Calculated properties

Crystal & Space group & System & Theory & Remark & Result \\
\hline
LaSc$_{2}$ZnN & P4/mmm, #123 & - & mBEEF & - & density of states within about 0.2 eV of the Fermi level 0.740 states/eV per atom \\
CdMgSTe & I-4m2, #119 & - & optB86b-vdW & - & density of states within about 0.2 eV of the Fermi level 0.117 states/eV per atom \\
W$_{2}$Ta$_{3}$Ni & Cm, #8 & cell parameters taken from W$_{2}$Mo$_{3}$Ni & r²SCAN+rVV10 & - & density of states within about 0.2 eV of the Fermi level 0.780 states/eV per atom \\
BaLa$_{2}$Ir & R-3m, #166 & - & DFT (PBEsol) & - & density of states within about 0.2 eV of the Fermi level 0.918 states/eV per atom; mean Fermi velocity 3.130 10⁵ m/s; shear modulus (Hill average) 10.04 GPa; Young's modulus (Hill average) 26.10 GPa; elastic constant C11 51.08 GPa; elastic constant C12 15.21 GPa \\
AgNi$_{7}$ & R-3m, #166 & - & r2SCAN meta-GGA & - & density of states within about 0.2 eV of the Fermi level 1.198 states/eV per atom; spin polarisation near the Fermi level -75.90 %; largest spin moment on one atom 0.783 μB \\
Sr2AgMg & P21/m & - & WC & - & density of states within about 0.2 eV of the Fermi level 0.685 states/eV per atom \\
Co3In2 & P4/mmm & - & r2SCAN meta-GGA & doubtful & density of states within about 0.2 eV of the Fermi level 0.625 states/eV per atom; spin polarisation near the Fermi level -34.38 % \\
PdAuIn & Imma, #74 & - & DFT (PBEsol) & doubtful & density of states within about 0.2 eV of the Fermi level 0.258 states/eV per atom \\